We ran r2SCAN+SOC on the neutral Hf vacancy (V(Hf)) in rhombohedral Ti2Hf2MoC5 (No. 166) (40-atom host supercell) and found that its D(E) averaged from about 0.4 eV below to about 0.4 eV above E_F is 0.273 states/eV per atom.